DFT results

- Cd3ZnSe4 (I-42m), anion: Se: r²SCAN+rVV10 hydrolysis energy (forming H2Se) 0.48 eV per H₂O